SCAN+rVV10 predicts that a neutral H interstitial in ZrRhAs (space group P31m) (27-atom cell) has a mean density of states in a window of roughly ±0.4 eV centred on E_F of 0.445 states/eV per atom.
r2SCAN gives the (001) facet of Ti6AuGa5 (space group Immm) (11.8 Å film) an electron work function of 4.18 eV.
LDA gives the (010) facet of AgCuNiSn (space group Ama2) (8.9 Å film) an electron work function of 4.66 eV.
PBEsol predicts that a neutral Ti monovacancy (site 1 of 3) in Ti3SiO8 (space group Pm) (24-atom cell) has a net magnetic moment of the simulation cell (spin only) of 2 μB and a largest single-site spin moment (m_max) of 0.837 μB.
vdW-DF-C09 predicts that Ti replacing Cu in triclinic copper tungstate (space group P-1) (1 in 4) (remark: not the ground state; doubtful: it includes the strain energy of another functional's geometry) has an energy of substitution of -8.17 eV.
r2SCAN-L gives MgBeSi2As2P2 (space group C2) a V/N of 19.8 Å^3/atom.
r2SCAN gives the (010) surface of YScGe2 (space group Pmc21) (16.7 Å film) a mean nearest-neighbor separation of 2.726 Å, a film thickness t from the outermost nuclear positions of 15.52 Å and a minimum interatomic distance of 2.553 Å.
MACE-MPA-0 (machine-learned potential) gives Ni substituting for Al in Ti2WAl (space group P4/mmm) (1 in 8) an energy of substitution of 0.48 eV.
PBEsol predicts that the (110) facet of NaFeGe2O6 pyroxene (13.1 Å film) (remark: not the ground state) has an EA of 5.58 eV.
MS-B86bl predicts that MgY2Pt3Ge4 (space group P-4m2) has a mean density of states in a window of roughly ±0.4 eV centred on E_F of 0.333 states/eV per atom.
PBEsol gives a (100) slab of BaPtAuBi2 (about 10 Å thick (on the ordered crystal's own axes), with Sb for the outermost Bi) an electron work function of 3.75 eV.
OFR2 predicts that Cr substituting for Nb in Ta2NbSb (space group P42/mmc) (1 in 8) has a mean density of states in a window of roughly ±0.4 eV centred on E_F of 0.505 states/eV per atom.
HSE06 gives Y2Ir3Rh (space group R-3m) a V/N of 17.6 Å^3/atom.
r2SCAN+D3(BJ)-ATM predicts that the (010) facet of SrLaO4 (space group Cm) (10.1 Å film) has an electron work function of 4.43 eV.
r2SCAN gives BaSrAg8Zn2 (space group P-6m2) a θ_D from elastic constants of 207.9 K.
r2SCAN gives a neutral Pt monovacancy (next to 3 Se and 3 Te) in Pt3TeS2Se3 (space group P3m1) (36-atom cell) a mean density of states in a window of roughly ±0.4 eV centred on E_F of 0.230 states/eV per atom.
r2SCAN gives TiPt2 (space group Immm) a mean density of states in a window of roughly ±0.2 eV centred on E_F of 0.579 states/eV per atom and a mean Fermi velocity ⟨v_F⟩ of 4.473 10⁵ m/s.
HSE06 gives In substituting for Cu (site 2 of 2) in BaCu3O4 (space group Cmmm) (1 in 12) (remark: doubtful) a calculated largest energy gap near the Fermi level of 2.052 eV, a calculated energy gap between occupied and unoccupied states of 0.000 eV, a net magnetic moment of the simulation cell (spin only) of 4 μB and a largest single-site spin moment (m_max) of 0.652 μB.
PBEsol+DMFT gives TaNbAs2 (space group Pc) a maximum PM-phase persistent d-shell moment of 0.059 μB and a largest instantaneous d-shell moment m_inst of 1.727 μB.
HSE06 gives Fe replacing Mo in TiMo2TaS8 (space group P-6m2) (1 in 6) (remark: doubtful: it includes the strain energy of another functional's geometry) an energy of substitution of 3.61 eV.
PBEsol predicts that the (110) facet of Sc3RhNi2 (space group P4/mmm) (8.9 Å film) has a mean density of states in a window of roughly ±0.2 eV centred on E_F of 0.595 states/eV per atom.
r2SCAN+D3(BJ) gives a neutral S monovacancy (site 1 of 7) in NbW3S7Te (space group P3m1) (36-atom cell, from the pure elements) an energy of formation of 3.88 eV.
LDA predicts that a neutral Cu-on-Pt antisite (4-fold site) in Ba2Pt3CuGe4 (space group P-4m2) (30-atom cell) has a mean density of states in a window of roughly ±0.4 eV centred on E_F of 0.510 states/eV per atom.
r2SCAN gives HfTiIr4Ga2 (space group Cmmm) a mean density of states in a window of roughly ±0.4 eV centred on E_F of 0.236 states/eV per atom, a VRH shear modulus G of 108.6 GPa, a Young's modulus E in the Hill approximation of 283.8 GPa, a ΔE_mix vs. I4/mmm TiIr2Ga and I4/mmm HfIr2Ga of 8.727 meV atom⁻¹, a ν_H of 0.306 and a polycrystalline longitudinal sound velocity of 4.967 km s⁻¹.